In$_3$GaN$_2$Sb$_2$ (Pm, monoclinic), -1.2% uniaxial deformation along [001]
functional: hybrid DFT (HSE06)
theoretical VBM–CBM gap: 0.00 eV

CuS$_2$C$_2$O$_6$F$_6$ (P-1, triclinic), [010] axis strained by -1.5%, remaining dimensions unchanged
functional: rev-vdW-DF2
theoretical VBM–CBM gap: 0.17 eV

intermetallic Sc$_3$Ni$_2$Cd (P4/mmm, tetragonal)
functional: MS1
theoretical VBM–CBM gap: 0.00 eV

Zr$_4$RhPdP$_2$ (zirconium rhodium palladium phosphide) (Pm, monoclinic)
functional: PBEsol+DMFT
theoretical VBM–CBM gap: 0.00 eV

L12 SnPd$_3$ (Pm-3m, cubic), biaxial ε$_∥$ = -2%, (001) plane
functional: hybrid DFT (HSE06)
theoretical VBM–CBM gap: 0.00 eV

intermetallic Zr$_3$Ga$_4$ (Immm, orthorhombic), biaxial ε$_∥$ = +1%, (001) plane
functional: mTASK
theoretical VBM–CBM gap: 0.00 eV

HAlSeO$_5$ (C2/c, monoclinic)
functional: PBEsol+D3(BJ)
theoretical VBM–CBM gap: 3.15 eV

chalcopyrite CdSnP2 (I-42d)
functional: B3LYP
theoretical VBM–CBM gap: 1.42 eV
experimental value: band gap = 1.17 eV (chalcopyrite, 298 K, direct)

intermetallic CaLaIrAu (Amm2, orthorhombic)
functional: DFT (r2SCAN)
theoretical VBM–CBM gap: 0.00 eV

Mg2Al6N (Fm-3m), on the lattice of Mg2Sc6N
functional: hybrid DFT (HSE06)
theoretical VBM–CBM gap: 0.00 eV

intermetallic Rh$_4$CuZnGa$_2$ (P4/mmm, tetragonal), ordered, space group P4/mmm, 100% unlike pairs
functional: vdW-DF-cx
theoretical VBM–CBM gap: 0.00 eV

Sn$_3$PdPt$_2$LaCa$_2$ (Amm2, orthorhombic)
functional: hybrid DFT (HSE06)
theoretical VBM–CBM gap: 0.00 eV

C$_{24}$H$_{20}$Si (P-42$_1$c, tetragonal)
functional: HSE06+D3
theoretical VBM–CBM gap: 5.06 eV

intermetallic Pt$_5$NiPd$_4$ (P4/mmm, tetragonal), constrained to the Pt$_5$NiCu$_4$ lattice
functional: DFT (LDA)
theoretical VBM–CBM gap: 0.00 eV

MoH$_3$F$_3$ (R3m, rhombohedral), pressurized to 12 GPa
functional: DD-RSH-CAM
theoretical VBM–CBM gap: 5.81 eV

Sc2Pd2Pb (P4/mbm), +3% biaxial strain in the (110) plane
functional: hybrid DFT (HSE06)
theoretical VBM–CBM gap: 0.00 eV